First-principles data

Within GGA-PBEsol, a neutral Ir-on-Cu antisite defect in IrCo₃Ag₃Cu (No. 115) (32-atom supercell) is found to have an average nearest-neighbor outward relaxation at the defect site of 0.004 Å and a max. displacement of host atoms of 0.082 Å. A neutral Fe-on-Al antisite defect in Fe₄CoAl₂ (No. 166) (28-atom supercell) was studied in GGA-PBEsol, where its average nearest-neighbor outward relaxation at the defect site equals -0.020 Å and its max. displacement of host atoms equals 0.043 Å. A neutral Se-on-Nb antisite in Na3NbS2Se2 (Fmm2) (32-atom cell) was studied in HSE06, where its average nearest-neighbor outward relaxation at the defect site equals 0.021 Å and its max. displacement of host atoms equals 0.244 Å. Within r²SCAN, a neutral La-on-Ca antisite defect in Ca₂LaFeO₆ (No. 148) (40-atom supercell) (remark: not the ground state) is found to have an average nearest-neighbor outward relaxation at the defect site of -0.007 Å and a max. displacement of host atoms of 0.161 Å. Within r²SCAN, a neutral vacancy on the Sn sublattice (next to 4 Cu) in Au₂Cu₃InSn₆ (No. 8) (36-atom supercell) is found to have an average nearest-neighbor outward relaxation at the defect site of -0.075 Å and a max. displacement of host atoms of 2.656 Å. Within r²SCAN, a neutral Si-on-Ge antisite defect (site 5 of 5) in Sn₄SiGe₅ (No. 8) (30-atom supercell) is found to have an average nearest-neighbor outward relaxation at the defect site of -0.039 Å and a max. displacement of host atoms of 0.040 Å. Within r²SCAN, a neutral Mg-on-Zr antisite (12-fold site) in MgZr6N (P-1) (24-atom cell) is found to have an average nearest-neighbor outward relaxation at the defect site of -0.052 Å and a max. displacement of host atoms of 0.208 Å. Within HSE06, a neutral vacancy on the Lu sublattice in lutetium tantalate (No. 14) (48-atom supercell) is found to have an average nearest-neighbor outward relaxation at the defect site of 0.136 Å and a max. displacement of host atoms of 0.281 Å. Within GGA-PBEsol, a neutral Ge vacancy in Fe6BGe2 (P-62m) (27-atom cell) is found to have an average nearest-neighbor outward relaxation at the defect site of -0.062 Å and a max. displacement of host atoms of 0.088 Å. A neutral vacancy on the As sublattice (site 1 of 3) in Ga₅AlP₃As₃ (No. 156) (36-atom supercell) was studied in r²SCAN, where its average nearest-neighbor outward relaxation at the defect site equals -0.224 Å and its max. displacement of host atoms equals 0.357 Å. Within r²SCAN, a neutral Cu vacancy (site 2 of 2) in RhCu2In (I-4m2) (32-atom cell) is found to have an average nearest-neighbor outward relaxation at the defect site of -0.018 Å and a max. displacement of host atoms of 0.117 Å. Within r²SCAN, a neutral vacancy on the Sb sublattice in Ti₇Nb₃Ga₃Sb₃ (No. 189) (32-atom supercell) is found to have an average nearest-neighbor outward relaxation at the defect site of -0.178 Å and a max. displacement of host atoms of 0.500 Å. Within r²SCAN, a neutral Sn vacancy in Y3PtGa3Sn2 (P31m) (27-atom cell) is found to have an average nearest-neighbor outward relaxation at the defect site of -0.145 Å and a max. displacement of host atoms of 0.193 Å. A neutral Mg-on-Pd antisite defect (site 2 of 4) in MgZr₂Pd₉ (No. 123) (24-atom supercell) was studied in r²SCAN, where its average nearest-neighbor outward relaxation at the defect site equals 0.035 Å and its max. displacement of host atoms equals 0.149 Å. Within r2SCAN+rVV10, a neutral vacancy on the Se sublattice in chromium selenide bromide (No. 156) (27-atom supercell) is found to have an average nearest-neighbor outward relaxation at the defect site of 0.124 Å and a max. displacement of host atoms of 0.124 Å. A neutral vacancy on the La sublattice in La₂AgSi₃ (No. 187) (24-atom supercell) was studied in r²SCAN, where its average nearest-neighbor outward relaxation at the defect site equals 0.002 Å and its max. displacement of host atoms equals 0.088 Å. A neutral vacancy on the Ta sublattice (14-fold site) in Ta₃Cu₂ (No. 139) (25-atom supercell) was studied in r²SCAN, where its average nearest-neighbor outward relaxation at the defect site equals -0.055 Å and its max. displacement of host atoms equals 0.112 Å. A neutral As-on-Al antisite defect (site 7 of 7) in Al₇P₄As₂Sb (No. 160) (56-atom supercell) was studied in r²SCAN, where its average nearest-neighbor outward relaxation at the defect site equals 0.137 Å and its max. displacement of host atoms equals 0.169 Å. A neutral Ag vacancy (site 1 of 2) in Ag4Al3 (R3) (28-atom cell) was studied in r²SCAN, where its average nearest-neighbor outward relaxation at the defect site equals -0.047 Å and its max. displacement of host atoms equals 0.111 Å. Within HSE06+D3, a neutral S vacancy (site 1 of 5) in ZrSn3S5Se3 (P3m1) (36-atom cell) is found to have an average nearest-neighbor outward relaxation at the defect site of 0.076 Å and a max. displacement of host atoms of 0.629 Å. A neutral Mo-on-Ta antisite (next to 10 Mo and 4 Ta) in Ta3Mo5 (I4mm) (32-atom cell) was studied in r²SCAN (remark: doubtful: the result may have an error that comes from the set-up or the analysis), where its average nearest-neighbor outward relaxation at the defect site equals -0.014 Å. Within r²SCAN, a neutral vacancy on the Mg sublattice (next to 6 Mg and 4 Rh) in CaMg₈Rh₄ (No. 12) (26-atom supercell) is found to have an average nearest-neighbor outward relaxation at the defect site of -0.061 Å and a max. displacement of host atoms of 0.251 Å. A neutral vacancy on the Al sublattice (site 1 of 4) in Ti₃Al₇ (No. 2) (30-atom supercell) was studied in r²SCAN, where its average nearest-neighbor outward relaxation at the defect site equals -0.021 Å and its max. displacement of host atoms equals 0.074 Å. A neutral Ge-on-Si antisite in La2Ni2GeSi (P4mm) (24-atom cell) was studied in r²SCAN, where its average nearest-neighbor outward relaxation at the defect site equals 0.080 Å and its max. displacement of host atoms equals 0.082 Å.